Pt$_2$SbTe$_3$ [P$\bar{3}$m1] by r2SCAN meta-GGA => density 9.87 g/cm³, energy above competing phases 43 meV/atom, cohesive energy 3.86 eV/atom, states at Fermi level 0.33 per eV per atom